At the DFT (r2SCAN) level, Sn substituting for Zn (site 2 of 2) in MgZn4O5 [I4/mmm] (1 in 20) shows a substitutional energy of 3.00 eV.

According to PET-OMat-S (machine-learned potential), the $\mathrm{Ni_{Pt}}$ defect in cubic Pt-In-Ga compound PtInGa [F$\bar{4}$3m] (substitution level 1/8) has a substitutional energy of 0.98 eV.

At the DFT-LDA level, In substituting for Hf in HfTe2 [P-3m1] (1 in 9) (remark: doubtful: it includes the strain energy of another functional's geometry) shows a substitutional energy of 2.63 eV.

At the DFT (PBEsol) level, the $\mathrm{Al_{Si}}$ defect (next to 1 Ge and 3 Si) in rhombohedral SiGe [R3m] (+0.5% (0001) biaxial strain ({111} of the parent cubic lattice), 1 out of 16 replaced) (remark: doubtful) shows a substitutional energy of 0.56 eV.

At the SevenNet-l3i5 (machine-learned potential) level, the $\mathrm{Au_{Pt}}$ defect in A15 Nb$_{3}$Pt (substitution level 1/8) shows a substitutional energy of 1.24 eV.

At the MACE-MPA-0+D3(BJ) (machine-learned potential) level, Si substituting for Ga in zinc-blende GaN [F-43m] (1 in 27) shows a substitutional energy of -1.28 eV.

At the DFT (PBE) level, the $\mathrm{S_{N}}$ defect (site 1 of 2) in rhombohedral Sc$_{5}$N$_{4}$P [R$\bar{3}$m] (substitution level 1/16) shows a substitutional energy of 1.02 eV.

According to PET-OMAD-S (machine-learned potential), Mg substituting for Al in GaAlPSb [R3m] (1 in 7) has a substitutional energy of -0.18 eV.

According to PBE+D3(BJ), Bi substituting for Zr in ZrPtS4 [P3m1] (1 in 4) has a substitutional energy of 4.88 eV.

At the rSCAN level, the $\mathrm{Cl_{S}}$ defect in cubic cobalt antimony sulfide [P2$_{1}$3] (substitution level 1/8) (remark: doubtful: it includes the strain energy of another functional's geometry) shows a substitutional energy of 0.99 eV.

At the rVV10 level, the $\mathrm{Cl_{S}}$ defect (site 3 of 3) in trigonal Hf$_{3}$Zr$_{2}$S$_{3}$Se$_{7}$ [P3m1] (substitution level 1/9) shows a substitutional energy of 0.02 eV.

According to DFT (PBE), the $\mathrm{As_{Sb}}$ defect in α-cesium antimony chloride [P321] (substitution level 1/4) (remark: doubtful: it includes the strain energy of another functional's geometry) has a substitutional energy of 0.76 eV.

According to DFT (PBEsol), the $\mathrm{Ta_{Mo}}$ defect in tetragonal strontium zinc molybdenum oxide (Sr$_{2}$ZnMoO$_{6}$) [I4/m] (substitution level 1/4) has a substitutional energy of -1.21 eV.

According to PBE+D3(BJ), the $\mathrm{Re_{Mo}}$ defect (site 1 of 3) in orthorhombic molybdenum vanadium sulfide (Mo$_{3}$VS$_{8}$) [Pmm2] (substitution level 1/6) has a substitutional energy of 1.13 eV.

According to DFT (r2SCAN), the $\mathrm{B_{Si}}$ defect in α-quartz silica (substitution level 1/9) (remark: doubtful: it includes the strain energy of another functional's geometry) has a substitutional energy of 4.66 eV.

According to DFT (PBE), the $\mathrm{W_{Nb}}$ defect in hexagonal tantalum niobium carbide (TaNbC$_{2}$) [P$\bar{6}$m2] (substitution level 1/8) has a substitutional energy of 1.16 eV.

According to DFT (PBEsol), the $\mathrm{I_{Br}}$ defect in orthorhombic antimony selenobromide [Pnma] (substitution level 1/8) has a substitutional energy of 0.30 eV.

At the DFT (PBEsol) level, the $\mathrm{Al_{Zn}}$ defect in a sheet of zinc thiogallate (substitution level 1/4) (remark: doubtful) shows a substitutional energy of -0.61 eV.

According to DFT (r2SCAN), O substituting for N in Ti3Zn3N [Fd-3m] (1 in 4) (remark: doubtful: it includes the strain energy of another functional's geometry) has a substitutional energy of -1.65 eV.

According to PET-OMAD-S+D3(BJ) (machine-learned potential), the $\mathrm{Re_{W}}$ defect (site 1 of 2) in orthorhombic molybdenum tungsten sulfide (MoW$_{3}$S$_{8}$) [Imm2] (substitution level 1/6) has a substitutional energy of 1.25 eV.

At the SevenNet-0 (machine-learned potential) level, the $\mathrm{Mg_{In}}$ defect in zinc-blende indium arsenide (substitution level 1/16) shows a substitutional energy of -0.83 eV.

According to DFT (PBEsol), the $\mathrm{Zn_{Al}}$ defect in rhombohedral scandium aluminate [R32] (substitution level 1/8) has a substitutional energy of 5.79 eV.

According to DFT (PBE), the $\mathrm{Zr_{Ti}}$ defect in trigonal silver cadmium titanium oxide (Ag$_{2}$CdTiO$_{4}$) [P$\bar{3}$m1] (substitution level 1/4) (remark: doubtful: it includes the strain energy of another functional's geometry) has a substitutional energy of -0.82 eV.

At the DFT (PBEsol) level, the $\mathrm{Al_{Si}}$ defect (3-fold site) in orthorhombic SiSn [Ama2] (substitution level 1/16) shows a substitutional energy of -0.28 eV.